- FeCo3Ni2 (P3m1), (11-20) surface, 6.1 Å film: hybrid DFT (HSE06) density of states within about 0.2 eV of the Fermi level 0.232 states/eV per atom, spin polarisation near the Fermi level 12.16 %, largest spin moment on one atom 3.358 μB
- CoPtSe4 (P2/m), sheet, 1 layer: DFT (r2SCAN) density of states within about 0.2 eV of the Fermi level 0.628 states/eV per atom
- (110) Fe<sub>3</sub>Mn<sub>3</sub>Ni<sub>4</sub> surface (P4/mmm), 5.2 Å thick: hybrid DFT (HSE06) density of states within about 0.2 eV of the Fermi level 0.168 states/eV per atom, spin polarisation near the Fermi level 26.24 %, largest spin moment on one atom 4.219 μB
- MnCo4 (I4/m): DFT (r2SCAN) density of states within about 0.2 eV of the Fermi level 0.673 states/eV per atom, spin polarisation near the Fermi level -57.74 %, largest spin moment on one atom 3.490 μB
- ScZr4Cu (P4/mmm), (110) surface, 6.7 Å film: hybrid DFT (HSE06) density of states within about 0.2 eV of the Fermi level 1.081 states/eV per atom
- InGa2Sn (P4/nmm), (100) surface, 7.4 Å film: TM (remark: doubtful) density of states within about 0.2 eV of the Fermi level 0.353 states/eV per atom
- Au4Al (I4/m), (110) surface, 10.2 Å film: DFT (r2SCAN) (remark: doubtful) density of states within about 0.2 eV of the Fermi level 0.241 states/eV per atom
- (100) Al<sub>11</sub>Cu surface (C2/m), 7.2 Å thick: DFT-PBEsol density of states within about 0.2 eV of the Fermi level 0.436 states/eV per atom
- Pd5Zn (P-62m), (10-10) surface, 12.3 Å film: DFT (LDA) density of states within about 0.2 eV of the Fermi level 1.627 states/eV per atom
- MnFeAl2 (Fm-3m), (110) surface, 6.1 Å film: DFT-PBEsol density of states within about 0.2 eV of the Fermi level 0.863 states/eV per atom, spin polarisation near the Fermi level -50.20 %, largest spin moment on one atom 2.944 μB
- PoY (Fm-3m): hybrid DFT (HSE06) density of states within about 0.2 eV of the Fermi level 0.584 states/eV per atom, mean Fermi velocity 7.953 10⁵ m/s
- (110) CoRuTaZn surface (F-43m), 8.5 Å thick: DFT (r2SCAN) density of states within about 0.2 eV of the Fermi level 0.619 states/eV per atom
- (100) Cu<sub>2</sub>LuSi<sub>2</sub> surface (I4/mmm), 3.9 Å thick: DFT (r2SCAN) density of states within about 0.2 eV of the Fermi level 0.266 states/eV per atom
- Hf3FeRh2 (P4/mmm), (101) surface, 11.9 Å film: hybrid DFT (HSE06) density of states within about 0.2 eV of the Fermi level 0.414 states/eV per atom, spin polarisation near the Fermi level 13.38 %, largest spin moment on one atom 2.425 μB
- Ba6PtAs2 (C2/m): DFT (r2SCAN) density of states within about 0.2 eV of the Fermi level 0.573 states/eV per atom
- Hf2Zn (I4/mmm), (100) surface, 6.4 Å film: DFT-PBEsol density of states within about 0.2 eV of the Fermi level 1.371 states/eV per atom